We ran rev-vdW-DF2 on the point defect Fe(Bi) (site 3 of 4) in Bi₂Se (space group P-3m1) (4.17% Fe doping) and found that its density of states within about 0.4 eV of the Fermi energy is 0.538 states/eV per atom, its spin polarization around the Fermi energy is -11.59 %, its total spin moment ms of the cell is 2.482 Bohr magnetons and its largest single-site spin moment (m_max) is 2.534 Bohr magnetons. We ran DFT (PBEsol) on TiAlGa₂O₆ (space group R3) (remark: doubtful) and found that its density of states within about 0.4 eV of the Fermi energy is 0.343 states/eV per atom and its spin polarization around the Fermi energy is 94.45 %. When the neutral point defect V(Si) (next to 4 Co, 2 Ni and 2 Si) in CoNiSi₂ (space group Pmc2₁) (32 atoms per supercell) is calculated with DFT (PBE), the density of states within about 0.4 eV of the Fermi energy is 0.437 states/eV per atom. We ran DFT (PBE) on Hf substituting for Zr (site 1 of 3) in Zr5TiN6 (space group Pmmm) (1 in 10) and found that its density of states within about 0.4 eV of the Fermi energy is 0.354 states/eV per atom. When TaRu₂Al (space group P4/mmm) is calculated with r2SCAN meta-GGA, the density of states within about 0.4 eV of the Fermi energy is 0.222 states/eV per atom. When TiH (space group Fm-3m) is calculated with r2SCAN meta-GGA, the density of states within about 0.4 eV of the Fermi energy is 0.752 states/eV per atom. We ran DFT (PBEsol) on a neutral Si vacancy (5-fold site) in BaMg2Zn2Si3 (space group P-4m2) (32-atom cell) and found that its density of states within about 0.4 eV of the Fermi energy is 0.219 states/eV per atom. When Pt₆Au₅Zn (space group P-6m2) is calculated with MS2, the density of states within about 0.4 eV of the Fermi energy is 0.517 states/eV per atom.